Computed values

[LAK on r²SCAN geometries] amorphous indium zinc oxide with an atomic In:Zn ratio of 5:1, O atom (bonded to 3 In; 2.82 Å from the defect) at an O vacancy (charge +2; the missing O was bonded to 3 In; nearest metals In at 2.0 Å, In at 2.3 Å, In at 2.7 Å, In at 3.2 Å and In at 3.3 Å) (remark: such values missed their lab check; a learned potential made the glass; the sign means little, as η is near 1): ¹⁷O NMR quadrupolar coupling parameter C_Q = -2.47 MHz